DD-PBE0 on HSE06 geometries gives a vacancy of Si next to interstitial Li in diamond cubic Si (space group Fd-3m) (charge +1, spin 1, about Cs symmetry, nucleus: Si with 3 Si at 2.32 to 2.36 Å and 1 Li at 2.54 Å, 4.26 Å from the atom with the most spin) a Voronoi spin population of the atom of 0.299 electrons. transition-state theory on HSE06-D3(BJ)//r2SCAN+rVV10 gives the reaction [C5HF6O2]* + MoO2Cl2 → Cl* + [C5HF6O2]MoO2Cl at a full inhibitor layer of hexafluoroacetylacetone (enol) (bound by Hhfac + NH2* → C5HO2F6* + NH3; 1.7 per nm²), less one molecule per cell, on amorphous Si3N4 with 4.3 NH2 and 4.3 NH per nm² (1.16 nm² cell, gas at 10 Pa) (remark: not checked against measurements; its edge-sharing tetrahedra may be unusually reactive; one patch of a glass that a learned potential made; the slab has a lower form; with estimated vibrations) a log10 of the net turnover frequency in s⁻¹ at 250 °C, neglecting competing reactions of -14.4, a log10 of the net turnover frequency in s⁻¹ at 400 °C, neglecting competing reactions of -11.2 and a log10 of the net turnover frequency in s⁻¹ at 550 °C, neglecting competing reactions of -9.2. PBEsol predicts that the band of the antisymmetric deformation of CH3 bonded to N (12 modes per cell) at the reacting site after the step N-H* + Hf(NMe2)4 → N-Hf(NMe2)3* + HNMe2 on AlN(10-10), with one NH2 on each top Al and one H on each top N (0.9 nm² cell) (remark: the product may have lower forms) has an ω_harm (intensity-weighted mean) of 1408 cm-1. ωB97M-V//ωB97X-D3(BJ) gives the gas-phase dissociative ionization e⁻ + Si(OEt)4 → Si(OEt)3⁺ + OEt + 2 e⁻ (remark: not checked against measurements; a structure keeps a stray imaginary mode) a thermodynamic threshold (T = 0 K) of 11.04 eV. RPBE gives the twin boundary on (22-47) in WC-type TaN (remark: not checked against measurements; a lower structure may exist) a separation work of 3.23 J/m². r2SCAN-D4/SMD//B3LYP-D4 predicts that Si-Si bond cleavage in SiH2(OH)-SiH2SiH3 (a cluster model of silicon) by OH⁻ in aqueous solution (3 further explicit waters, etchant at 1 mol/L, associative path) (remark: this method missed its lab check; the change with temperature is unreliable) has a log10 of the pseudo-first-order Eyring rate constant per bond in s⁻¹ at 80 °C and 1 mol/L etchant of 5.4. optB88-vdW//rev-vdW-DF2 gives the rearrangement of Ti(NH3)F2* into Ti(NH2)(HF)F* on the N/Ti termination of TiN(100) (remark: this method puts whole depositions too far uphill) an energy of reaction with all species adsorbed separately of 1.41 eV. r2SCAN+rVV10//rev-vdW-DF2 predicts that an adlayer of atomic Cl on Ni-terminated δ-Ni2Si(100) (axes b < a < c) (1.05 nm² cell) (remark: not checked against measurements; the surface itself rearranges) has a mean energy of formation per adsorbate from Cl2(g) at 9.6 per nm² of -1.82 eV. r2SCAN+rVV10//rev-vdW-DF2 gives the reaction TiBr* → Ti* + Br* on Si-terminated C54-TiSi2(111) (remark: this method puts whole depositions too far uphill) an energy of reaction with all species adsorbed separately of 1.01 eV. r2SCAN+rVV10//rev-vdW-DF2 gives the reaction Ru(C2H5)Cp(CO)2* + O* → Ru(cyclo[CCHCHCHCH])(C2H5)(CO)2* + OH* on Ru(0001) precovered with 7.5 O per nm² (1.59 nm² cell) (remark: the same calculation in rev-vdW-DF2 missed its lab check on clean surfaces' barriers; an adsorbed state may be short-lived; a lower minimum lies just before the saddle) an activation energy relative to the separately adsorbed reactants of 0.53 eV. LDA predicts that Lu/Ta co-doped tetragonal Hf0.5Zr0.5O2 (P42/nmc) with 12.5% Lu and 12.5% Ta on the cation sites (stress-free, one quasi-random Hf12Zr12Lu4Ta4O64 cell) (remark: not checked against measurements) has a tr(ε_∞)/3 of 5.37. HSE06 predicts that a vacancy of Ga in zinc-blende GaAs (space group F-43m) (charge -1, spin 1, about C3v symmetry, nucleus: Ga with 4 As at 2.43 to 2.48 Å, 4.58 Å from the atom with the most spin, mean of 3 alike) (remark: probably depends on the cell's size) has a Voronoi spin population of the atom of 0.006 electrons, a s-projected spin magnetization within the atom's PAW sphere of 0.001 electrons, an integrated p spin density inside the atomic PAW sphere of 0.006 electrons and an integrated d spin density inside the atomic PAW sphere of 0.001 electrons.